Computed values

compound; symmetry; case; functional; remark; result
Rb4Ca3Cl10; I4/mmm; -; r2SCAN+rVV10; has imaginary modes; "frequency of the most unstable phonon mode -54 1/cm; maximum phonon frequency 344 1/cm; highest LO phonon frequency at Γ 344 1/cm"
Ru2SbAs3; Pm; -; DFT-r2SCAN; signs depend on the cell's orientation; "Pockels tensor component r11 -1.20 pm/V; Pockels tensor component r23 -0.62 pm/V; Pockels tensor component r13 -0.52 pm/V; Pockels tensor component r53 0.38 pm/V; Pockels tensor component r33 -0.36 pm/V; Pockels tensor component r51 -0.34 pm/V"
CaPO3F·2H2O; P-1; n-type carriers; HSE06 + SOC; -; "thermopower at 300 K for a doping level of 1e+18 cm⁻³ -410 μV/K; thermopower at 300 K for a doping level of 1e+19 cm⁻³ -219 μV/K; thermopower at 300 K for a doping level of 1e+20 cm⁻³ -71 μV/K"
strontium orthogermanate; I4/mmm; T = 300 K; DFT-r2SCAN; -; "κL 9.6 W/(m·K); lattice contribution to thermal conductivity in the isotopically pure limit 9.7 W/(m·K); lattice contribution to the thermal conductivity with 100 nm grains 6.1 W/(m·K); phonon thermal diffusivity Dph 3.7 mm²/s; CV 2.59 MJ/(m³ K); mode-heat-capacity-weighted average anharmonic linewidth as a percentage of frequency 2.2"
CaMgGeO4; Pnma; electrons; HSE06 + SOC; -; "thermopower at 900 K for a doping level of 1e+18 cm⁻³ -529 μV/K; thermopower at 900 K for a doping level of 1e+19 cm⁻³ -333 μV/K; thermopower at 900 K for a doping level of 1e+20 cm⁻³ -152 μV/K"
Cu2InGaO4; P-3m1; positive charge carriers (holes); HSE06 + SOC; -; "thermopower at 300 K for a doping level of 1e+18 cm⁻³ 783 μV/K; thermopower at 300 K for a doping level of 1e+19 cm⁻³ 584 μV/K; thermopower at 300 K for a doping level of 1e+20 cm⁻³ 386 μV/K; thermopower at 300 K for a doping level of 1e+21 cm⁻³ 190 μV/K"
Ca2MnN3; P-1; -; DFT-r2SCAN; -; "average phonon frequency of the Ca atoms 201 1/cm; average phonon frequency of the Mn atoms 347 1/cm; average phonon frequency of the N atoms 463 1/cm"
suredaite (PbSnS3); -; positive charge carriers (holes); HSE06 + SOC; -; "thermopower at 900 K for a doping level of 1e+18 cm⁻³ 638 μV/K; thermopower at 900 K for a doping level of 1e+19 cm⁻³ 440 μV/K; thermopower at 900 K for a doping level of 1e+20 cm⁻³ 243 μV/K; thermopower at 900 K for a doping level of 1e+21 cm⁻³ 66 μV/K"
TlPrTe2; R-3m; -; r2SCAN+rVV10; -; "phonon contribution to the Helmholtz free energy (T = 50 K) 13 meV atom⁻¹; phonon contribution to the Helmholtz free energy (T = 100 K) 3 meV atom⁻¹; phonon contribution to the Helmholtz free energy (T = 200 K) -33 meV atom⁻¹; phonon contribution to the Helmholtz free energy (T = 298 K) -80 meV atom⁻¹; phonon contribution to the Helmholtz free energy (T = 600 K) -271 meV atom⁻¹; phonon contribution to the Helmholtz free energy (T = 1000 K) -584 meV atom⁻¹"
CuAuS; Cmcm; -; DFT-r2SCAN; -; "average phonon frequency of the Cu atoms 128 1/cm; average phonon frequency of the Au atoms 82 1/cm; average phonon frequency of the S atoms 310 1/cm"
TbOCl; P4/nmm; at 300 K; DFT-r2SCAN; -; "lattice contribution to the thermal conductivity parallel to a 7.7 W/(m·K); lattice thermal conductivity along the b axis 7.7 W/(m·K); lattice thermal conductivity along [001] 1.6 W/(m·K)"
tin(II) sulfide; Cmc2_1; -; r2SCAN + SOC; -; "S (undoped, τ ∝ 1/DOS, 600 K) -487 μV/K; S (undoped, τ ∝ 1/DOS, 900 K) -390 μV/K"